Simulation summary

Within PBE0, N at the O position (N_O) in monoclinic hafnium oxide (P21/c, no. 14) (remark: the host may rearrange around N_O(+6); N_O(+6) may not be converged; N_O(+5) may not be converged) is found to have a charge-state transition level (5+/6+) referenced to the VBM of 0.60 eV. Mg at the Cu position (Mg_Cu) in CdCuAgSiSe4 (I-4, no. 82) (in the growth that favours it most) was studied in r2SCAN with HSE06 band edges, where its defect formation energy at the valence band maximum (q = +1) equals -0.22 eV and its defect formation energy at the valence band maximum (q = 0) equals 1.14 eV. Within HSE06, a C–F defect pair (C_Ga–F_N) in wurtzite gallium nitride is found to have a binding energy E_b (isolated defects minus complex) for p-type limit, E_F = E_v of 0.91 eV, a binding energy E_b (isolated defects minus complex) for E_F = E_v + E_g/2 of 1.07 eV, a binding energy E_b (isolated defects minus complex) for n-type limit, E_F = E_c of 1.63 eV and a binding energy E_b (isolated defects minus complex) for neutral defects of 1.63 eV. A (10-1) slab of MoTi5C6 (C2/m, no. 12) (outermost layer MoTi5C6, subsurface MoTi5C6) was studied in r²SCAN, where its average surface stress (f_xx + f_yy)/2 (positive in tension) equals 3.4 N/m.